Simulation summary

According to PBEsol, ThTaN3(100) surface (space group Pnma) has an ionization potential of 5.20 eV.